When Hf₂Al₂Ca₂O₉ in #60 is calculated with r²SCAN with HSE06 band edges, the p type limit above valence band is 1.47 eV and the n type limit below conduction band is 1.04 eV.
We ran PBE0 on Sr on Hf's site next to a vacancy of O in HfO2 in Pca21 (remark: the host may rearrange around Sr_Hf–v_O(+2)) and found that its transition level above valence band (+2/0) is 1.06 eV.
We ran r2SCAN meta-GGA on the (21-34) BiGd₆O₁₂ surface in #148 (terminated by GdO₃ over Gd₄BiO₆) and found that its surface energy is 1.16 J/m².
We ran r2SCAN meta-GGA on the (010) γ-Ca₂SiO₄ surface (terminated by a half layer of Ca over O) and found that its surface energy is 1.24 J/m².
When the (021) Au₃Ba₂ surface in #63 (terminated by BaAu over Au) is calculated with r2SCAN meta-GGA, the tensile surface stress averaged over directions is 0.1 N/m.
When the (110) surface of spinel MnFe2O4 in Fd-3m (ending in half a plane of Fe over O) is calculated with r²SCAN+U, the moment within spheres of topmost atoms (Fe) is 3.36 μB.
We ran DD-RSH-CAM on F at the S position in Zn₃P₂S₈ in #118 (Wyckoff site 8i, x = 0.03, y = 0.24, z = 0.37) and found that its transition level above valence band (+1/-1) is 2.44 eV and its transition level below conduction band (+1/-1) is 1.62 eV.
We ran HSE06 hybrid DFT on the (011) TaBa₃As₃O surface in #62 (terminated by BaAs over BaAs and TaO, from the bulk band edges) and found that its ionization potential is 3.75 eV.